At the PBEsol level, Si substituting for Ga (site 1 of 2) in In2GaAs3 (space group R3) (1 in 4) (remark: doubtful) shows a substitution energy E_sub of 1.10 eV.
At the r²SCAN level, zirconium on the hafnium site (10-fold site) in Ga₂PtHf₂ (space group No. 12) (1 in every 12 substituted) shows a mean density of states in a window of roughly ±0.4 eV centred on E_F of 0.571 states/eV per atom.
At the HSE06 level, the (100) face of Nb₂S (space group No. 12) (slab thickness = 20.4 Å) (remark: doubtful: it includes the strain energy of another functional's geometry) shows an E_surf of 1.08 J/m².
At the r²SCAN level, ordered Mg₀.₂₅Zn₀.₇₅O (space group No. 26) shows a unit-cell parameter a of 3.250 Å, a lattice constant b of 11.22 Å and a c-axis lattice parameter of 5.182 Å.
At the PBEsol level, Ti substituting for Sc in ScRh2Pt (space group P4/mmm) (1 in 8) shows a mean density of states in a window of roughly ±0.4 eV centred on E_F of 0.854 states/eV per atom.
At the PBEsol level, a neutral missing germanium atom (site 1 of 3) in ordered Sn₀.₄Ge₀.₆ (space group No. 12) (30-atom supercell) shows a mean density of states in a window of roughly ±0.4 eV centred on E_F of 0.256 states/eV per atom.
According to PBEsol, the (112̄0) face of ordered CrTa₀.₅Nb₀.₅C₂ (space group No. 166) (slab thickness = 7.7 Å) has a net magnetization of 0.14 Bohr magnetons per atom.
According to MS0, ZnAgMg₂Ba (space group No. 107) has a mean density of states in a window of roughly ±0.2 eV centred on E_F of 0.681 states/eV per atom.
According to r2SCAN+D3(BJ)-ATM, a neutral missing phosphorus atom (site 1 of 2) in ordered Rb₀.₅Na₀.₅MgP (space group No. 99) (24-atom supercell) (remark: doubtful) has a total spin moment per cell of 1 μB.
According to HSE06, tellurium on the arsenic site in AlIn₂PAs₂ (space group No. 119) (doped with 25% tellurium) has a calculated widest band gap in the vicinity of the Fermi level of 0.781 eV and a calculated occupied-unoccupied gap of 0.000 eV.
At the PBEsol level, the (101̄0) face of Cu₄ZrMg₃ (space group No. 166) (slab thickness = 3.8 Å) shows a WF of 3.41 eV.
At the PBEsol level, TiSc₄As₅ (space group No. 87) shows a bulk modulus K of 99 GPa.
At the PBEsol level, ordered LuSe₀.₂₅S₀.₇₅ (space group No. 221) shows a volume of 19.4 Å^3/atom.
According to r2SCAN+rVV10, an atomically thin sheet of PbGe₂Br₆ (space group No. 12) (3L) has a calculated bandgap of 2.55 eV.
At the LDA level, the (100) face of Co₂YSi₂ (space group No. 139) (slab thickness = 7.7 Å) shows a WF of 4.50 eV.
According to r²SCAN, antimony on the tellurium site (site 3 of 8) in ordered Cd₀.₁₂₅Hg₀.₈₇₅Te (space group No. 8) (1 in every 24 substituted) has a unit-cell parameter a of 8.048 Å, a lattice constant b of 4.647 Å, a c-axis lattice parameter of 30.42 Å, a mean dopant-site bond length (CN = 4) of 2.731 Å and a relative change in volume per atom of -0.264 %.
According to r²SCAN, BaSrPBr (space group R3m) has a conduction-band effective mass of 0.48 m_e.
According to r2SCAN+SOC, a neutral missing bismuth atom (4-fold site) in Bi₂OS₂ (space group No. 36) (30-atom supercell, referenced to the pure elements) (remark: doubtful: it includes the strain energy of another functional's geometry) has a defect formation enthalpy ΔH_f of 3.07 eV.
At the r²SCAN level, the (001) face of AuMgSr (space group No. 62) (slab thickness = 13.4 Å) shows a mean nearest-neighbour distance of 2.912 Å, a slab thickness between the outermost nuclei of 12.44 Å and a shortest nearest-neighbor distance of 2.710 Å.
At the LDA level, an atomically thin sheet of At₂Br (space group No. 5) (3L) shows an energy of cleavage of 0.16 J/m².
According to r²SCAN, Al₆Ni₅Pt (space group No. 123) has a mean density of states in a window of roughly ±0.4 eV centred on E_F of 0.405 states/eV per atom.
At the HSE06 level, Y₃Sb₂S (space group No. 164) shows a calculated bandgap of 0.00 eV.
At the PBEsol level, PtZn3 (space group I4/mmm) shows a volume of 13.7 Å^3/atom.
At the r2SCAN+rVV10 level, bromine on the tellurium site (next to 2 Mo and 1 Re) in ReVMo₂Te₈ (space group No. 25) (doped with 6.25% bromine) shows a mean density of states in a window of roughly ±0.4 eV centred on E_F of 0.321 states/eV per atom, a spin polarisation of the electronic states near the Fermi level of -23.82 %, a total spin moment per cell of 2.425 μB and a largest local spin magnetic moment μ_spin of 1.262 μB.
According to HSE06, the (110) face of NiCr₄V₅ (space group No. 123) (slab thickness = 4.1 Å) (remark: doubtful: it includes the strain energy of another functional's geometry) has an E_surf of 3.06 J/m².
According to LDA, barium on the potassium site in ordered K₀.₅Na₀.₅LiS (space group No. 99) (1 in every 4 substituted) has a calculated widest band gap in the vicinity of the Fermi level of 2.275 eV and a calculated occupied-unoccupied gap of 0.000 eV.
At the HSE06 level, the (110) face of SnZnRhIr (space group No. 216) (slab thickness = 6.6 Å) shows a calculated bandgap of 0.00 eV.
At the r²SCAN level, the neutral tin self-interstitial in Sn₂Ga₃Co₅ (space group No. 11) (40-atom supercell) (remark: doubtful: a label or description may not fit the structure that was computed) shows a maximum host-atom displacement Δr_max of 2.892 Å.
According to GW (G0W0 from r2SCAN), the (112̄0) face of RhNaS₂ (space group No. 164) (slab thickness = 7.2 Å) has a calculated direct gap E_g,dir of 1.482 eV.
At the HSE06 level, TaAu₃Se₃S (space group No. 160) shows a bulk modulus K of 32 GPa.
At the MACE-MPA-0 (machine-learned potential) level, Zr₆Sc₂SO (space group No. 225) shows a shear sound speed (polycrystalline) of 2.913 km s⁻¹ and an elastic Debye temperature θ_D of 351.7 K.
At the LDA level, an atomically thin sheet of Ti₂Te₂P (space group No. 166) (3L) shows a WF of 5.20 eV.